(0 1 0) CoFe3 surface (Immm), 5.9 Å thick layer by PBEsol => magnetization M 2.4 μB/atom
(1 1 1) Co surface (Fm-3m), 16.0 Å thick layer by LDA (VWN) => magnetization M 1.6 μB/atom
(1 1 0) Al5CoNi4 surface (P4/m), 18.3 Å thick layer by PBE => magnetization M 0.0 μB/atom
(0 0 1) CoRh surface (C2/m), 15.8 Å thick layer by PBEsol => magnetization M 1.1 μB/atom
Rh, thin film exposing the (0001) face, thickness of about 11 Å, with substitution of the outermost Rh by Co by PBEsol => magnetization M 1.0 μB/atom
Cr2NaS4 (P2/m) by PBE => magnetization M 0.7 μB/atom
(0 1 0) CoFe surface (Cmmm), 15.9 Å thick layer by PBEsol => magnetization M 2.2 μB/atom
Al3FeCo2Ni2 (I4mm) by revPBE => magnetization M 0.6 μB/atom
HfTe6VZr (Cm) by PBE => magnetization M 0.2 μB/atom
orthorhombic MnP by LDA => magnetization M 0.7 μB/atom [experiment: saturation moment per atom 0.65 μB (MnP type, saturation magnetisation)]
La2ScFeO6 (P-6m2), (11-20) surface, 7.6 Å film by PBE (remark: not the ground state) => magnetization M 0.4 μB/atom
(0 1 0) NbO4V surface (P21/c), 4.7 Å thick layer by PBEsol => magnetization M 0.3 μB/atom
tetragonal rutile O2V by PBEsol => magnetization M 0.3 μB/atom
(11-20) CdMnSSe surface (R3m), 5.7 Å thick layer by LDA (remark: not the ground state) => magnetization M 1.0 μB/atom
(11-20) hexagonal FeTe surface, 4.0 Å thick layer by PBEsol => magnetization M 0.7 μB/atom
AlGaO6Ti2 (R3) by PBEsol => magnetization M 0.2 μB/atom
(1 1 1) Be3Mn surface (Pm-3m), 11.2 Å thick layer by r2SCAN => magnetization M 0.4 μB/atom
AlGeMn, thin film exposing the (100) face, thickness of about 8 Å, with substitution of the outermost Mn by Fe by PBEsol => magnetization M 0.7 μB/atom
Co3CrO8 (R-3m) by LDA => magnetization M 0.2 μB/atom
V3IrO8 (P2/m) by LDA => magnetization M 0.1 μB/atom
CrNbSe4 (P2/m), sheet, 2 layers by rev-vdW-DF2 => magnetization M 0.4 μB/atom
GeCrTe3 (R-3), sheet, 1 layer by r2SCAN+rVV10 => magnetization M 0.6 μB/atom
Cr, thin film exposing the (001) face, thickness of about 10 Å, with substitution of the outermost Cr by Mn by WC (remark: doubtful) => magnetization M 0.8 μB/atom
CrNiTe2, thin film exposing the (11-20) face, around 8 Å in thickness by r2SCAN (remark: doubtful) => magnetization M 0.9 μB/atom